Simulation summary

| crystal | symmetry | functional | average ħω_LO [meV] |
|---|---|---|---|
| PrTeCl | P4/nmm | r2SCAN+rVV10 and r2SCAN | 23 |
| Li3LaAs2 | P-3m1 | r2SCAN | 28 |
| Sr2CaTe3 | P-3m1, #164 | r2SCAN+rVV10 and r2SCAN | 23 |
| Li2SrGeS4 | I-42m, #121 | r2SCAN | 37 |
| TiP2S6 | Fdd2, #43 | r2SCAN | 43 |
| Li2In2GeS6 | Cc, #9 | r2SCAN | 34 |
| BaLaCuTeS2 | Cmcm, #63 | r2SCAN+rVV10 and r2SCAN | 25 |
| Pb4Zr3TiO12 | Cm, #8 | r2SCAN | 61 |
| TlCuHfS3 | Cmcm | r2SCAN | 26 |
| Sn4Se3S | Pm, #6 | r2SCAN+rVV10 and r2SCAN | 24 |
| BiSiTe3 | P-31m | r2SCAN+rVV10 and r2SCAN | 15 |
| PbBi4Te7 | P-3m1, #164 | r2SCAN+rVV10 and r2SCAN | 15 |
| CaBi2Te4 | R-3m, #166 | r2SCAN+rVV10 and r2SCAN | 15 |
| Ba4RhSbO8 | Cmmm, #65 | r2SCAN | 53 |
| LiNd2HO3 | Immm, #71 | r2SCAN | 68 |
| Ba2LaAg5S6 | C2/m, #12 | r2SCAN | 28 |
| HfS3 | Cmcm | r2SCAN+rVV10 and r2SCAN | 34 |
| TlSbO3 | P-31c, #163 | r2SCAN+rVV10 and r2SCAN | 41 |
| HfSnO4 | Cmmm, #65 | r2SCAN | 76 |
| RbNdSe2 | R-3m, #166 | r2SCAN+rVV10 and r2SCAN | 23 |
| epsilon-MoO3 | - | r2SCAN+rVV10 and r2SCAN | 83 |
| Ca2Bi2Se5 | P-3m1, #164 | r2SCAN+rVV10 and r2SCAN | 20 |
| Sr2Zn2Sb2O | P63/mmc | r2SCAN | 28 |
| skutterudite Co2Ge3S3 | - | r2SCAN | 33 |
| Ga2SiS | I-42d | r2SCAN | 37 |
| BaSrAs2 | P-62m, #189 | r2SCAN+rVV10 and r2SCAN | 20 |
| AgIn2PSe2 | I-4m2, #119 | r2SCAN+rVV10 and r2SCAN | 28 |
| BaHo2ZnO5 | Pnma, #62 | r2SCAN | 60 |
| Ba2InGaS5 | Cmc2_1, #36 | r2SCAN+rVV10 and r2SCAN | 28 |
| SrAlON | Pca2_1, #29 | r2SCAN | 56 |
| Sr2MgBiSb | Cmc2_1, #36 | r2SCAN+rVV10 and r2SCAN | 19 |
| BaPdF5 | P-1 | r2SCAN | 27 |